DFT results

monoclinic Ba2CaB2S6 (C2/m, no. 12); HSE06; shortest nearest-neighbor distance: 1.803 Å
rhombohedral La8GeTe4S3 (R-3m, no. 166); r2SCAN; a-axis length: 8.723 Å; lattice parameter c: 22.20 Å
cubic Sc6Ga2N (Fm-3m, no. 225), Cd atom occupying a Ga lattice site, 1 in 8; PBEsol; mean density of states in a window of roughly ±0.4 eV centred on E_F: 0.807 states/eV per atom
monoclinic Mg3Cu8In (Cm, no. 8); PBEsol; a-axis length: 8.524 Å; b-axis length: 4.920 Å; lattice parameter c: 8.489 Å